InSnSbO6 (P312)
functional: r²SCAN
ΔE$_{f}$: -1.72 eV atom⁻¹

antifluorite diberyllium boride
functional: PBE
ΔE$_{f}$: 0.04 eV atom⁻¹
observed: formation enthalpy = -16.7 kcal/mol (298 K)

Cs$_{4}$BaI$_{6}$ (Immm)
functional: r2SCAN+rVV10
ΔE$_{f}$: -1.84 eV atom⁻¹

LiSrAs (Pnma)
functional: optB86b-vdW
ΔE$_{f}$: -1.09 eV atom⁻¹

AgScS$_{2}$ (R$\bar{3}$m)
functional: r²SCAN
ΔE$_{f}$: -1.40 eV atom⁻¹

BeCN2 (Cm)
functional: HSE06
ΔE$_{f}$: -0.45 eV atom⁻¹

CaMgSn$_{2}$O$_{6}$ (R3)
functional: r²SCAN
ΔE$_{f}$: -2.38 eV atom⁻¹

KMn$_{2}$AsSe (I4mm)
functional: r²SCAN
ΔE$_{f}$: -0.90 eV atom⁻¹

LiNiSi$_{2}$ (Fm$\bar{3}$m)
functional: r²SCAN
ΔE$_{f}$: -0.09 eV atom⁻¹

RbF$_{3}$ (I4/mcm)
functional: r2SCAN+rVV10
ΔE$_{f}$: -1.60 eV atom⁻¹

CO2 (Pa-3)
functional: r²SCAN
ΔE$_{f}$: -1.36 eV atom⁻¹

lutetium(III) fluoride (LuF$_{3}$) (Pm$\bar{3}$m), nonmagnetic calculation
functional: r²SCAN
ΔE$_{f}$: -4.30 eV atom⁻¹
observed: LuF3 (orthorhombic, Pnma): formation enthalpy = -1680 kJ/mol (298 K)

cotunnite hafnium(IV) oxide (Pnma)
functional: r²SCAN
ΔE$_{f}$: -3.69 eV atom⁻¹
observed: HfO2 (monoclinic, P21/c): formation enthalpy = -1144.7 kJ/mol (298 K)

KYO$_{2}$ (R$\bar{3}$m)
functional: r²SCAN
ΔE$_{f}$: -3.02 eV atom⁻¹

PbNbS$_{2}$ (P6$_{3}$/mmc)
functional: r²SCAN
ΔE$_{f}$: -1.05 eV atom⁻¹

Li(NH3)I (Cmc21)
functional: vdW-DF-cx
ΔE$_{f}$: -0.68 eV atom⁻¹